Calculations on the complex formed by a C interstitial defect and a substitutional S atom (C_i–S_Si) in silicon (Cs-symmetric defect, net charge +1) with PBEsol at r²SCAN's lattice yield a C–S bond length at the defect (64-site supercell, single k-point) of 1.735 Å.